CeCu4Cd (F-43m), (111) surface; RPBE; adsorption energy of C by RPBE 2.61 eV
FePd (R-3m); DFT-r2SCAN; density 9.76 g/cm³; cohesive energy 4.44 eV/atom; states at Fermi level 0.819 per eV per atom
TiRu2OsAl2 (P-3m1); RPBE (remark: −1.80 eV on another face); adsorption energy of O by RPBE -1.31 eV
NbWO₅ (C2/m); r2SCAN+U; bulk modulus 166 GPa
Li₂PtSn (F-43m); DFT-r2SCAN; energy of formation -0.69 eV per atom
La₃Ir₂Zn(100) surface (Pnma); DFT-r2SCAN; adsorption energy of whole H2O in r2SCAN -0.65 eV
Nb2FeAl3 (P4332); DFT-r2SCAN; volume 15.1 Å³ per atom
Li15Mg3N7 (P3m1); the study of doping limits (r2SCAN, against HSE06's band edges); n-type doping limit below the conduction-band bottom 1.63 eV; p-type doping limit above the valence-band top 0.21 eV; lower doping limit 0.21 eV
Lu₈O₁₁(-131) surface (P1); DFT-r2SCAN (remark: may be polar); surface energy 1.10 J/m²
KCuNpS3 (Cmcm); DFT-HSE06; calculated band gap 1.98 eV
ZnIn2Te4 (I-4), (110) surface; r2SCAN+rVV10; semilocal ionisation energy 6.06 eV; semilocal electron affinity 4.69 eV
K₂Cu₇ZnS₆(011) surface (Cmm2); the study of adsorption in HSE06+D4 (starting from r2SCAN's structures) (remark: on one of two sides that nearly tie); adsorption energy of CH3 by HSE06+D4 0.56 eV; adsorption energy of H less that of CH3 by HSE06+D4 -0.97 eV
Tc₃Co (Pmmn); DFT-r2SCAN; energy of formation 0.09 eV per atom
KNa₃Sr₂Te₂I₄ (C2/m); DFT-HSE06; calculated band gap 3.60 eV
Mn₂Fe₉Hg₃ (P4/mmm); DFT-r2SCAN (remark: the magnetic order is undecided); largest atomic moment 3.74 μB; magnetisation 0.00 T; size of the spin polarisation at Fermi level 0.00 %; lead of parallel spins over the best other order -1 meV per magnetic atom
K₂Ta₂MoTeO₁₂(111) surface (C2); DFT-r2SCAN; surface energy 0.83 J/m²